* the reaction CH2CCO* → CH2C* + CO* on Rh(111): RPBE//rev-vdW-DF2 (remark: not checked against measurements) reaction energy with each species adsorbed separately -1.18 eV
* Ru(0001) surface reaction step RuCl₂(CO)₃(s) + AlH₃(s) → RuCl(CO)₃(s) + AlH₃Cl(s), with (s) denoting an adsorbed surface species: optB88-vdW//rev-vdW-DF2 (remark: this method puts whole depositions too far uphill) reaction energy with each species adsorbed separately -1.14 eV
* the reaction SiHI* → SiH* + I* on Si-terminated C54-TiSi2(111): RPBE//rev-vdW-DF2 (remark: not checked against measurements) reaction energy with each species adsorbed separately 0.08 eV
* alpha-cristobalite SiO$_2$ (101) surface, single silanol coverage 4.9 /nm², reaction O-SiMe3* + SiH2Cl2 → O-SiH2Cl* + SiMe3Cl (inhibitor's displacement; following O-H* + SiMe3(NMe2) → O-SiMe3* + HNMe2; the grafted Si is bonded to one O of the surface), 1.63 nm² cell: rev-vdW-DF2//r2SCAN+rVV10 (remark: not checked against measurements; other bonds change too) ΔE$_{rxn}$ from the separated reactants to the separated products 0.04 eV, reaction energy to the adsorbed product state, referenced to the separated reactants, before desorption -0.29 eV, energy of desorption of the gaseous product 0.33 eV
* decomposition of surface-bound BN(CH$_3$)$_2$ to surface-bound N(CH$_3$)$_2$ and boron adatom on Mo(111): rev-vdW-DF2 (remark: not checked against measurements) reaction energy with each species adsorbed separately 0.27 eV
* Si(100)-(2×1), with one Cl on each dimer atom, etch step (*O)(*Si)(*SiCl)SiCl + Cl2(g) → (*Si)(*SiCl)SiCl2 + *OCl (Cl2 breaking the Si-O back bond; O inserted in one of its back bonds), 1.18 nm² cell: HSE06-D3(BJ)//r2SCAN+rVV10 (remark: not checked against measurements) reaction energy ΔE$_r$ (product relative to isolated reactants) 2.05 eV
* reaction AlH(N(CH3)2)* → Al(N(CH3)2)* + H* on Al-terminated Al3Ta(110): optB88-vdW//rev-vdW-DF2 (remark: this method puts whole depositions too far uphill) reaction energy with each species adsorbed separately 0.78 eV
* clean rutile TiO$_2$(110) surface, ligand transfer O* + CCl4 → O-CCl3* + Cl*, which hands Cl to a top Ti atom (originally bonded to 5 O), 1.15 nm² cell: HSE06-D3(BJ)//r2SCAN+rVV10 (remark: not checked against measurements; other bonds change too; sensitive to the slab's thickness) ΔE from the separated reactants to the product -2.77 eV
* dissociation of adsorbed H$_2$ into 2 H adatoms on Ir(111) with CH$_2$CHCH$_2$ preadsorbed at 2.9 nm⁻², 1.03 nm² cell: RPBE//rev-vdW-DF2 (remark: not checked against measurements) reaction energy with each species adsorbed separately -0.60 eV
* cyclo[CH$_2$CHCHCHCHCHCHCH]* + O* → cyclo[CHCHCHCHCHCHCHCH]* + OH* on Cu(111): optB88-vdW//rev-vdW-DF2 (remark: not checked against measurements) reaction energy with each species adsorbed separately -0.65 eV
* amorphous HfO$_2$ with 6.7 OH/nm², reaction O-H* + Hf(NEtMe)4 → O-Hf(NEtMe)3* + HNEtMe (Hf(NEtMe)4 = tetrakis(ethylmethylamido)hafnium) at a full inhibitor layer of (dimethylamino)trimethylsilane (bound by SiMe3(NMe2) + H* → SiC3H9* + C2H7N; 2.5 per nm²), 1.19 nm² cell: optB88-vdW//r2SCAN+rVV10 (remark: not checked against measurements; a surface atom is drawn up, over an unknown barrier; one patch of a glass that a learned potential made; other bonds change too) ΔE$_{rxn}$ (separated reactants → separated products) 0.31 eV
* the reaction COH* → CO* + H* on Si-terminated PtSi(011) (axes b < a < c): optB88-vdW//rev-vdW-DF2 (remark: not checked against measurements; the surface itself rearranges) reaction energy with each species adsorbed separately -1.13 eV
* CH$_3$C(C)NC* → CH$_2$C(C)NC* + H* on Co/Si-terminated CoSi(100): RPBE//rev-vdW-DF2 (remark: not checked against measurements) reaction energy with each species adsorbed separately 0.54 eV
* reaction CN* → C* + N* on Si-terminated CoSi2(111) precovered with 16.1 Si per nm², 1.12 nm² cell: rev-vdW-DF2 (remark: not checked against measurements; the surface itself rearranges; the products may have a lower form, or attract) reaction energy with each species adsorbed separately 1.18 eV
* decomposition of surface-bound CH$_3$CH(CH)NC(CH$_3$)N to surface-bound CH$_3$CH(C)NC(CH$_3$)N and hydrogen adatom on Co(0001): RPBE//rev-vdW-DF2 (remark: not checked against measurements) reaction energy with each species adsorbed separately -0.41 eV
* CH$_3$C(CH)O* → CH$_3$CCH* + O* on Al/Rh-terminated RhAl(110): RPBE//rev-vdW-DF2 (remark: not checked against measurements) reaction energy with each species adsorbed separately -0.46 eV
* dissociation of adsorbed HI into adsorbed H and I on Ni/Si-terminated NiSi(111): r2SCAN+rVV10//rev-vdW-DF2 (remark: not checked against measurements) reaction energy with each species adsorbed separately -2.15 eV
* clean RuO$_2$(110) slab, etch step Cl2(g) → 2 Cl (each on 1 Ru) (Cl2 breaking its Cl-Cl bond), 1.18 nm² cell: r2SCAN+rVV10 (remark: not checked against measurements; r2SCAN+rVV10's magnetism here may be an artefact) ΔE from the separated reactants to the product -3.17 eV
* Cl-terminated Si(001)-(2×1) under +1.5% biaxial strain, reaction C (second layer) + Si (top layer) → C (top layer) + Si (second layer) (direct exchange between the top two layers; the two bonded atoms swap places directly, with no adatom or vacancy to help), 2.44 nm² cell: r2SCAN+rVV10 (remark: not checked against measurements) net energy change on reaction, ΔE 1.26 eV
* the reaction CH3* → CH2* + H* on Al/Sc-terminated Al3Sc(111): rev-vdW-DF2 (remark: not checked against measurements) reaction energy with each species adsorbed separately -0.32 eV
* W(110) with a terrace F coverage of 3.5 nm⁻², etch step *WOF2 + *F → WOF3(g) (the W is an adatom, and takes F from the terrace), 1.13 nm² cell: r2SCAN+rVV10 (remark: not checked against measurements; the open-shell product is less sure) energy of reaction with the products at infinite separation 5.02 eV, ΔE$_{des}$ of the gaseous product 5.01 eV, product desorption energy, starting from its lowest-energy adsorption mode found 5.11 eV
* amorphous Al$_2$O$_3$ with 7.2 OH/nm², reaction [C6H6N]* + Mo(NtBu)2(NMe2)2 → NMe2* + [C6H6N]Mo(NtBu)2(NMe2) (Mo(NtBu)2(NMe2)2 = bis(tert-butylimido)bis(dimethylamido)molybdenum) at a full inhibitor layer of aniline (bound by aniline + OH* → C6H6N* + H2O; 4.5 per nm²), 1.11 nm² cell: ωB97M-V//r2SCAN+rVV10 (remark: not checked against measurements; a surface atom is drawn up, over an unknown barrier; one patch of a glass that a learned potential made; the slab has a lower form) ΔE$_{rxn}$ (separated reactants → separated products) 3.71 eV
* the reaction CHCCHCHC* → CCHCHC* + CH* on Al-terminated θ-CuAl2(001): optB88-vdW//rev-vdW-DF2 (remark: not checked against measurements) reaction energy with each species adsorbed separately 0.33 eV
* Si$_2$N$_2$O in the amorphous state, reaction Si-N + HBr → Si-Br + H-N of one molecule with one Si-N bond, at one 1.87 Å bond picked for a low product, with the attacked Si bonded to 1 O and 3 N, and the leaving N to 3 Si at angles of 89° and 153° to the bond: PBE0-D3(BJ) on r2SCAN+rVV10 geometries (remark: the same calculation in r2SCAN+rVV10 missed its lab check on reaction energies; a learned potential made the glass) reaction energy ΔE referenced to the isolated molecule and the bare glass, negative if favorable -1.22 eV